Calculated properties

Calculations on a free-standing (201) slab of antipolar orthorhombic (Pbca) Hf0.5Zr0.5O2 with 5 cation layers (indices defined for lattice constants 10.0, 5.2, 5.1 Å, hafnium and zirconium occupying alternate planes, nothing adsorbed) with r2SCAN+rVV10 (remark: not checked against measurements; it may have no barrier to the lower form; only metastable) yield a ⟨d_M–O⟩ for μ_2-O at the lower-E_vac surface of 2.05 Å, an avg. O Bader charge (bound to 2 cations, lower-E_vac face) of -1.32 e, a ⟨d_M–O⟩ for μ_3-O at the lower-E_vac surface of 2.13 Å and an avg. O Bader charge (bound to 3 cations, lower-E_vac face) of -1.31 e.